Calculated properties

Na3SiTe3 (space group C2/m) by r2SCAN → reciprocal of the direction-averaged inverse hole effective mass 0.898 m_0
C$_{6}$Cl$_{2}$N$_{2}$S$_{4}$ (space group P2$_{1}$/c), pressure: 6 GPa by DD-r2SCANH → calculated direct gap E$_{g}$,dir 1.216 eV
iron nickel manganese oxide FeNiMn$_{2}$O$_{6}$ (space group R3) by r2SCAN (remark: not the ground state) → atomic volume 9.6 Å³ per atom
Sc-Rh-Co-Hg compound Sc$_{4}$RhCo$_{2}$Hg (space group R$\bar{3}$m) by r2SCAN (remark: doubtful) → atomic volume 17.6 Å³ per atom